formula	case	functional	remark	result
BF3 on the wurtzite ZnO (10-10) surface, bare	not dissociated, surface concentration 0.75E14 cm-2	r²SCAN+rVV10	-	deformation energy of the surface 0.43 eV; deformation energy of the adsorbate 1.89 eV; interaction energy of the deformed adsorbate and surface -4.22 eV; nonlocal dispersion term of the adsorption energy -0.21 eV; zero-point energy change on adsorption 0.02 eV; highest harmonic wavenumber of the adsorbate 1203 cm-1
amorphous In-Ga-Zn oxide (In:Ga:Zn = 10:1:1)	O atom (neighbours In at 2.04 Å (which has 5 O), In at 2.07 Å (5 O), In at 2.15 Å (6 O); 2.74 Å from the defect) at an O vacancy holding one H (charge -1; as H on metal; the missing O was bonded to 3 In and 1 Zn; nearest metals In at 2.1 Å, In at 2.1 Å, Zn at 2.2 Å, In at 2.6 Å and Zn at 3.7 Å)	DFT-r2SCAN	not checked against measurements; a learned potential made the glass; it may ionize in a larger cell; metals trap two of the electrons, and in HSE06 such forms are almost never as stable as charge +1; without the cell's charged background, about 0.2 eV higher per unit of positive charge; with the core hole its sign may differ	initial-state O 1s binding-energy shift (relative to its element's mean in the defect-free film) -0.32 eV; initial-state O 1s binding-energy shift (relative to the same atom without the defect) -0.96 eV